Bi4Sb2Te9 [C2/m], -4.5% uniaxial strain along [010]
functional: PBE+D3(BJ)
a: 20.59 Å
cell parameter along the b axis: 4.152 Å
lattice constant c: 14.63 Å
D_calc: 7.614 g/cm^3
mean NN distance: 3.048 Å
distance from tellurium to the closest atom in its first coordination shell: 2.986 Å

NaY2ScS4 [C2/m], +3% uniaxial strain along [010]
functional: GGA-PBE
a: 12.61 Å
cell parameter along the b axis: 3.988 Å
lattice constant c: 6.726 Å
D_calc: 3.729 g/cm^3
mean NN distance: 2.702 Å
distance from sodium to the closest atom in its first coordination shell: 2.749 Å

Nb2AsP [Pc], -1% uniaxial strain along [100]
functional: r²SCAN
a: 4.760 Å
cell parameter along the b axis: 4.808 Å
lattice constant c: 6.290 Å
D_calc: 7.270 g/cm^3
mean NN distance: 2.554 Å
distance from arsenic to the closest atom in its first coordination shell: 2.563 Å

AgZnH2 [P4/mmm]
functional: r²SCAN
a: 3.316 Å
lattice constant c: 4.191 Å
D_calc: 6.316 g/cm^3
mean NN distance: 1.911 Å

Pd2AuAg [C2/m], at 15 GPa
functional: GGA-PBE
a: 9.208 Å
cell parameter along the b axis: 2.774 Å
lattice constant c: 4.822 Å
D_calc: 14.17 g/cm^3
mean NN distance: 2.773 Å
distance from palladium to the closest atom in its first coordination shell: 2.772 Å

Ni4Al2BiSb [Pm], -1% uniaxial strain along [001]
functional: LDA
a: 5.257 Å
cell parameter along the b axis: 3.849 Å
lattice constant c: 5.699 Å
D_calc: 8.922 g/cm^3
mean NN distance: 2.446 Å
distance from nickel to the closest atom in its first coordination shell: 2.375 Å

Cs2Ni3HfF12 [R-3m]
functional: PBE+U
a: 7.439 Å
lattice constant c: 19.12 Å

Mg3ZnTe4 [P-43m], -1% biaxial strain in the (111) plane
functional: GGA-PBE
a: 6.402 Å
D_calc: 4.106 g/cm^3
mean NN distance: 2.731 Å
distance from magnesium to the closest atom in its first coordination shell: 2.796 Å
d_max from Mg to its first coordination shell: 2.809 Å
εzz (z normal to the (111) plane): 0.752 %